Calculated properties

a free-standing (001) film of 6 cation layers cut from polar orthorhombic (Pca21) HfO2, polar axis c, bare, faces named by its polarization as cut
functional: r2SCAN+rVV10
remark: not checked against measurements; the film left that phase as it relaxed, and what it became depends on the search
excess stress per face along the cell's 5.01 Å edge (positive if tensile): 0.81 N/m
excess stress per face perpendicular to the cell's 5.01 Å edge (positive if tensile): 4.65 N/m
magnitude of the shear excess stress per face along the cell's 5.01 Å edge: 5.64 N/m